When Ta(NH₂)I₃_ads → Ta(HI)(NH)I₂_ads on TaN(101̄1) (ε phase, N surface termination) is calculated with optB88-vdW//rev-vdW-DF2 (remark: this method puts whole depositions too far uphill), the reaction energy with each species adsorbed separately is 1.58 eV.
We ran a collision-limit estimate on ωB97M-V//PBE0-D3(BJ) on the gas-phase reaction [MgH2]2 → 2 MgH2 (remark: not checked against measurements) and found that its log10 of the upper limit to the high-pressure-limit rate constant (s⁻¹) at 200 °C is 2.2, its log10 of the upper limit to the high-pressure-limit rate constant (s⁻¹) at 300 °C is 4.6 and its log10 of the upper limit to the high-pressure-limit rate constant (s⁻¹) at 400 °C is 6.2.
We ran CCSD(T)//PBE0-D3(BJ) on the gas-phase reaction Zn(NHtBu)2 → Zn(NHtBu) + NHtBu (remark: not checked against measurements) and found that its DH_298 (bond dissociation enthalpy) is 348.9 kJ mol⁻¹.
When Co diffusion by exchange with a vacancy in Ta [Im3̄m] (replacing tantalum, with a tantalum-site vacancy as its partner) is calculated with RPBE on r²SCAN geometries, the local magnetic moment on Co in the transition state is 1.14 μ_B.